Simulation summary

a collision-limit estimate on ωB97M(2)//PBE0-D3(BJ) with Lindemann falloff predicts that the gas-phase reaction Al(C2H5)2F → Al(C2H5)(CH2)F + CH3 (remark: not checked against measurements) has a log₁₀ kub (s⁻¹), upper bound at T = 300 °C and p(N₂) = 100 Pa of -13.0. a collision-limit estimate on r²SCAN-D4//PBE0-D3(BJ) with Lindemann falloff gives the gas-phase reaction Al(CH3)Br2 → Al(CH3)Br + Br (remark: not checked against measurements) a log₁₀ kub (s⁻¹), upper bound at T = 300 °C and p(N₂) = 100 Pa of -20.9. a collision-limit estimate on CCSD(T)//PBE0-D3(BJ) with Lindemann falloff gives the gas-phase reaction MoOF4 → MoOF3 + F (remark: not checked against measurements) a log₁₀ kub (s⁻¹), upper bound at T = 300 °C and p(N₂) = 100 Pa of -19.9. a collision-limit estimate on PBE0-D3(BJ) with Lindemann falloff predicts that the gas-phase reaction AlH2(CH3) → AlH2 + CH3 (remark: not checked against measurements) has a log₁₀ kub (s⁻¹), upper bound at T = 300 °C and p(N₂) = 100 Pa of -13.6. a collision-limit estimate on CCSD(T)//PBE0-D3(BJ) with Lindemann falloff gives the gas-phase reaction CH3C(NH)NH2 → CH2C(NH)NH2 + H (remark: not checked against measurements) a log₁₀ kub (s⁻¹), upper bound at T = 300 °C and p(N₂) = 100 Pa of -19.8. a collision-limit estimate on ωB97M(2)//PBE0-D3(BJ) with Lindemann falloff predicts that the gas-phase reaction WO2Cl → WO2 + Cl (remark: not checked against measurements) has a log₁₀ kub (s⁻¹), upper bound at T = 300 °C and p(N₂) = 100 Pa of -29.0. a collision-limit estimate on PBE0-D3(BJ) with Lindemann falloff predicts that the gas-phase reaction CH3NH2 → CH2NH2 + H (remark: not checked against measurements) has a log₁₀ kub (s⁻¹), upper bound at T = 300 °C and p(N₂) = 100 Pa of -18.0. a collision-limit estimate on CCSD(T)//PBE0-D3(BJ) with Lindemann falloff gives the gas-phase reaction Mo(N(CH3)2)4 → Mo(N(CH3)2)3 + N(CH3)2 (remark: not checked against measurements; the products need a change of spin) a log₁₀ kub (s⁻¹), upper bound at T = 300 °C and p(N₂) = 100 Pa of -6.4. a collision-limit estimate on ωB97M(2)//PBE0-D3(BJ) with Lindemann falloff predicts that the gas-phase reaction Al(acac)I2 → Al(acac)I + I (acac: acetylacetonate) (remark: not checked against measurements) has a log₁₀ kub (s⁻¹), upper bound at T = 300 °C and p(N₂) = 100 Pa of -16.2. a collision-limit estimate on ωB97M(2)//PBE0-D3(BJ) with Lindemann falloff gives the gas-phase reaction Sc(Me-amd)Cp2 → Sc(CH3NC(CH3)NCH2)Cp2 + H (Me-amd: N,N'-dimethylacetamidinate) (remark: not checked against measurements) a log₁₀ kub (s⁻¹), upper bound at T = 300 °C and p(N₂) = 100 Pa of -16.5. a collision-limit estimate on ωB97M(2)//PBE0-D3(BJ) with Lindemann falloff gives the gas-phase reaction Ru(MeCp)2 → Ru(cyclo[C(CH2)CHCHCHCH])(MeCp) + H (remark: not checked against measurements) a log₁₀ kub (s⁻¹), upper bound at T = 300 °C and p(N₂) = 100 Pa of -18.4. a collision-limit estimate on ωB97M(2)//PBE0-D3(BJ) with Lindemann falloff gives the gas-phase reaction Ir(acac)(cod) → Ir(cod) + acac (acac: acetylacetonate, cod: 1,5-cyclooctadiene) (remark: not checked against measurements) a log₁₀ kub (s⁻¹), upper bound at T = 300 °C and p(N₂) = 100 Pa of -25.1. a collision-limit estimate on CCSD(T)//PBE0-D3(BJ) with Lindemann falloff gives the gas-phase reaction CH3C(CH2)CH3 → CH3C(CH2)CH2 + H (remark: not checked against measurements) a log₁₀ kub (s⁻¹), upper bound at T = 300 °C and p(N₂) = 100 Pa of -16.2. a collision-limit estimate on ωB97M-V//PBE0-D3(BJ) with Lindemann falloff gives the gas-phase reaction WOF2 → WF2 + O (remark: not checked against measurements; unsure, as CCSD(T) disagrees; spin-orbit coupling is treated only roughly; a ground state's spin is unsure) a log₁₀ kub (s⁻¹), upper bound at T = 300 °C and p(N₂) = 100 Pa of -49.8. a collision-limit estimate on ωB97M-V//PBE0-D3(BJ) with Lindemann falloff gives the gas-phase reaction WCl6 → WCl5 + Cl (remark: not checked against measurements; spin-orbit coupling is treated only roughly) a log₁₀ kub (s⁻¹), upper bound at T = 300 °C and p(N₂) = 100 Pa of 0.5. a collision-limit estimate on r²SCAN-D4//PBE0-D3(BJ) with Lindemann falloff predicts that the gas-phase reaction RuOF4 → RuOF3 + F (remark: not checked against measurements) has a log₁₀ kub (s⁻¹), upper bound at T = 300 °C and p(N₂) = 100 Pa of -12.1. a collision-limit estimate on PBE0-D3(BJ) with Lindemann falloff gives the gas-phase reaction Ir(acac)3 → Ir(acac)2 + acac (acac: acetylacetonate) (remark: not checked against measurements) a log₁₀ kub (s⁻¹), upper bound at T = 300 °C and p(N₂) = 100 Pa of -5.6. a collision-limit estimate on ωB97M-V//PBE0-D3(BJ) with Lindemann falloff predicts that the gas-phase reaction AlFI2 → AlI2 + F (remark: not checked against measurements) has a log₁₀ kub (s⁻¹), upper bound at T = 300 °C and p(N₂) = 100 Pa of -42.3. a collision-limit estimate on r²SCAN-D4//PBE0-D3(BJ) with Lindemann falloff predicts that the gas-phase reaction Al(C2H5)F2 → Al(C2H5)F + F (remark: not checked against measurements) has a log₁₀ kub (s⁻¹), upper bound at T = 300 °C and p(N₂) = 100 Pa of -41.5.